DFT results

1. V2SiO5 [No. 141]: DFT (r2SCAN) average volume per atom 11.2 Å3/atom